## initially bare ZrN(100) with 1.2 N per nm² removed and 2 O put in place of each, cell area 0.84 nm²
rev-vdW-DF2//r²SCAN+rVV10 results
work function: 3.20 eV
change in work function from the unmodified surface: 0.48 eV